First-principles data

With HSE06 hybrid DFT, we obtain for interstitial Si in Mg3CdTe4 in P-43m (an ordered alloy) a r_min(Si–Te), charge state q = +2 of 2.90 angstrom, a r_min(Si–Cd), charge state q = +1 of 2.65 angstrom, a r_min(Si–Cd), charge state q = 0 of 2.48 angstrom, a r_min(Si–Cd), charge state q = -1 of 2.50 angstrom and a r_min(Si–Cd), charge state q = -2 of 2.48 angstrom.